First-principles data

Crystal & System & Theory & Remark & Result \\
\hline
N on O's site in amorphous Ga-Zn oxide (Ga:Zn = 5:1) & at an O site originally bonded to Ga at 1.87 Å, Ga at 1.93 Å, Ga at 1.95 Å & r²SCAN & a learned potential made the glass; not checked against measurements, and a related check on crystals missed; one site in one model & energy change on filling the oxygen vacancy from ½N2 (charge 0 before and -1 after, Fermi level at the conduction band edge, negative if favourable) -0.78 eV; energy change on filling the oxygen vacancy from ½N2 (charge +2 before and -1 after, Fermi level at the conduction band edge, negative if favourable) -1.01 eV \\
one F atom replacing one O atom in a-InGaZnO4 at a reduced density of 4.75 g/cm³ & at the oxygen position bound to zinc at 1.95, 2.00 and 2.05 Å and to indium at 2.06 Å before defect formation & r²SCAN & a learned potential made the glass; not checked against measurements; one site in one model & energy change on filling the oxygen vacancy from ½F2 (charge 0 before and +1 after, Fermi level at the conduction band edge, negative if favourable) -4.62 eV; energy change on filling the oxygen vacancy from ½F2 (charge +2 before and +1 after, Fermi level at the conduction band edge, negative if favourable) -4.60 eV \\
Cl_O in amorphous In-Ga oxide (In:Ga = 1:2) & O site originally coordinated by Ga (1.83 Å) and two In (2.06 and 2.15 Å) & HISS & a learned potential made the glass; not checked against measurements; one site in one model & energy change on filling the oxygen vacancy from ½Cl2 (charge 0 before and +1 after, Fermi level at the conduction band edge, negative if favourable) -0.93 eV; energy change on filling the oxygen vacancy from ½Cl2 (charge +2 before and +1 after, Fermi level at the conduction band edge, negative if favourable) -1.91 eV \\
F_O in amorphous Ga-Zn oxide (Ga:Zn = 1:2) & at the oxygen site with four zinc nearest neighbours at 1.96, 1.97, 1.99 and 2.00 Å prior to defect formation & r²SCAN & a learned potential made the glass; not checked against measurements; one site in one model & energy change on filling the oxygen vacancy from ½F2 (charge 0 before and +1 after, Fermi level at the conduction band edge, negative if favourable) -4.52 eV; energy change on filling the oxygen vacancy from ½F2 (charge +2 before and +1 after, Fermi level at the conduction band edge, negative if favourable) -4.90 eV \\
F on O's site in amorphous In-Zn oxide (In:Zn = 2:1) & at an O site originally bonded to In at 2.09 Å, In at 2.22 Å, In at 2.25 Å, Zn at 2.47 Å & HSE06 & a learned potential made the glass; not checked against measurements; one site in one model; includes a lasting rearrangement of the glass & energy change on filling the oxygen vacancy from ½F2 (charge 0 before and +1 after, Fermi level at the conduction band edge, negative if favourable) -4.39 eV; energy change on filling the oxygen vacancy from ½F2 (charge +2 before and +1 after, Fermi level at the conduction band edge, negative if favourable) -2.89 eV \\
F_O in amorphous In-Zn oxide (In:Zn = 1:3) & at the oxygen site with four zinc nearest neighbours at 1.96, 1.96, 2.00 and 2.05 Å prior to defect formation & HSE06 & a learned potential made the glass; not checked against measurements; one site in one model & energy change on filling the oxygen vacancy from ½F2 (charge 0 before and +1 after, Fermi level at the conduction band edge, negative if favourable) -4.87 eV; energy change on filling the oxygen vacancy from ½F2 (charge +2 before and +1 after, Fermi level at the conduction band edge, negative if favourable) -4.89 eV \\
F on O's site in amorphous In-Ga-Zn oxide (In:Ga:Zn = 2:3:1) & at an O site originally bonded to Ga at 1.84 Å, Ga at 1.85 Å, In at 2.16 Å & HISS & a learned potential made the glass; not checked against measurements; one site in one model & energy change on filling the oxygen vacancy from ½F2 (charge 0 before and +1 after, Fermi level at the conduction band edge, negative if favourable) -4.33 eV; energy change on filling the oxygen vacancy from ½F2 (charge +2 before and +1 after, Fermi level at the conduction band edge, negative if favourable) -5.35 eV \\
F_O defect in a-In-Ga-Zn-O with a cation ratio of In:Ga:Zn = 4:2:3 & parent site O, CN = 4: Zn (2.08 Å), In (2.11, 2.18, 2.21 Å) & r²SCAN & a learned potential made the glass; not checked against measurements; one site in one model & energy change on filling the oxygen vacancy from ½F2 (charge 0 before and +1 after, Fermi level at the conduction band edge, negative if favourable) -5.11 eV; energy change on filling the oxygen vacancy from ½F2 (charge +2 before and +1 after, Fermi level at the conduction band edge, negative if favourable) -4.61 eV \\
F_O in amorphous In-Zn oxide (In:Zn = 1:1) & site-averaged value & r²SCAN & a learned potential made the glass; not checked against measurements & energy change on filling the oxygen vacancy from ½F2 (charge +2 before and +1 after, Fermi level at the conduction band edge, negative if favourable) -4.24 eV \\
N_O defect in a-In-Ga-Zn-O with a cation ratio of In:Ga:Zn = 1:4:1 & at the oxygen position bound to gallium at 1.82, 2.03 and 2.18 Å and to indium at 2.34 Å before defect formation & HSE06 & a learned potential made the glass; not checked against measurements, and a related check on crystals missed; one site in one model & energy change on filling the oxygen vacancy from ½N2 (charge 0 before and -1 after, Fermi level at the conduction band edge, negative if favourable) -0.68 eV; energy change on filling the oxygen vacancy from ½N2 (charge +2 before and -1 after, Fermi level at the conduction band edge, negative if favourable) -1.29 eV \\
Cl_O defect in a-In-Ga-Zn-O with a cation ratio of In:Ga:Zn = 1:3:6 & O site with d(O–Ga) = 1.83 Å, d(O–Zn) = 2.04 Å, d(O–In) = 2.13 Å in the defect-free cell & HSE06 (relaxed in HSE06) & a learned potential made the glass; not checked against measurements; one site in one model & energy change on filling the oxygen vacancy from ½Cl2 (charge 0 before and +1 after, Fermi level at the conduction band edge, negative if favourable) -2.44 eV; energy change on filling the oxygen vacancy from ½Cl2 (charge +2 before and +1 after, Fermi level at the conduction band edge, negative if favourable) -2.45 eV \\
F_O defect in a-In-Ga-Zn-O with a cation ratio of In:Ga:Zn = 3:1:1 & site: O, original bonds: O–Ga 1.85 Å, O–Ga 1.95 Å, O–In 2.16 Å & HISS & a learned potential made the glass; not checked against measurements; one site in one model & energy change on filling the oxygen vacancy from ½F2 (charge 0 before and +1 after, Fermi level at the conduction band edge, negative if favourable) -5.78 eV; energy change on filling the oxygen vacancy from ½F2 (charge +2 before and +1 after, Fermi level at the conduction band edge, negative if favourable) -3.74 eV \\